Computed values

r²SCAN run on potassium titanium chloride K2TiCl6 (P-3m1, #164) finished: εs = 10.9
r²SCAN run on BaSi6N8O (Imm2, #44), biaxially strained by -3.6% in the (001) plane finished: εs = 10.7
PBEsol run on Ba2NI (R-3m) (remark: doubtful) finished: εs = 46.7
r²SCAN run on BaCu2SiS4 (I-42m, #121) finished: εs = 10.2